First-principles data

crystal  symmetry  theory  compressional wave velocity v$_{p}$ [km s⁻¹]  shear wave velocity [km s⁻¹]  θ$_{D}$ [K]  experiment
Os$_{2}$KO$_{6}$  Fd$\bar{3}$m, #227  vdW-DF2  5.83  3.39  450  Debye temperature = 280 K (β-pyrochlore)